Rb3PuF7 in Cm
functional: r2SCAN+U
number of electrons in occupied 4p states per Rb atom: 6.0
normalized first moment of the occupied Rb 4p projected density of states about the VBM: -8.02 eV
number of electrons in occupied 6d states per Pu atom: 1.1
normalized first moment of the occupied Pu 6d projected density of states about the VBM: -3.11 eV
number of electrons in occupied 5f states per Pu atom: 4.6
normalized first moment of the occupied Pu 5f projected density of states about the VBM: -0.86 eV

K<sub>3</sub>Cd<sub>2</sub>OsO<sub>6</sub> in C2/m
functional: r²SCAN
V<sub>zz</sub>(Cd): 8.36 ×10²¹ V/m²
η of the EFG at Cd: 0.10

SrCaAu10 in Pmmm
functional: r²SCAN
number of electrons in occupied 5d states per Au atom: 9.8
centre of gravity of the occupied Au 5d states with respect to the Fermi energy: -4.65 eV

La<sub>2</sub>CrNi<sub>3</sub>As<sub>4</sub> in P-4m2
functional: r²SCAN
μ<sub>0M</sub>: 0.24 T
electron spin polarisation at ε<sub>F</sub>: 26 %

CaNi4P2 in P42/mnm
functional: r²SCAN
real relative permittivity (n² − k²) at 633 nm: -4.2
imaginary relative permittivity (2nk) at 633 nm: 14

Zr<sub>3</sub>Fe<sub>2</sub>In<sub>3</sub> in P-62m
functional: r²SCAN
interband ε<sub>2</sub> at 3 eV: 17
interband ε<sub>2</sub> at 5 eV: 9.1

CaCuSb in P6<sub>3</sub>/mmc
functional: r²SCAN
interband ε<sub>2</sub> at 3 eV: 11
interband ε<sub>2</sub> at 5 eV: 6.8

FeIr<sub>4</sub>CuGa<sub>2</sub> in P4/mmm
functional: r²SCAN
interband ε<sub>2</sub> at 3 eV: 18
interband ε<sub>2</sub> at 5 eV: 7.2

ThZnGe<sub>2</sub> in I4/mmm
functional: r²SCAN
small-sphere absorption in water over the 400–700 nm range: 8.7 μm²/μm³
small-sphere absorption in water over the 700–1350 nm range: 4.5 μm²/μm³

Sn3Br5F in C2/m
functional: r2SCAN+rVV10
mean Bader charge on tin atoms: 1.28 e
mean Bader charge on bromine atoms: -0.61 e
mean Bader charge on fluorine atoms: -0.81 e

SrRh<sub>2</sub>Zn<sub>2</sub> in I4/mmm
functional: r²SCAN
number of electrons in occupied 4d states per Rh atom: 8.9
centre of gravity of the occupied Rh 4d states with respect to the Fermi energy: -1.67 eV
number of electrons in occupied 3d states per Zn atom: 10
centre of gravity of the occupied Zn 3d states with respect to the Fermi energy: -6.86 eV

Hf<sub>2</sub>FeCoIr<sub>2</sub>Ga<sub>2</sub> in P-4m2
functional: r²SCAN
incompressibility: 154 GPa